DFT results

With r2SCAN+D4, we obtain for triclinic In2P2S2Te3Se3 (space group P1, triclinic) (remark: doubtful: it includes the strain energy of another functional's geometry) an E_mix (ref. InPSSe3 and InPSTe3, both P1) of 10.10 meV/atom.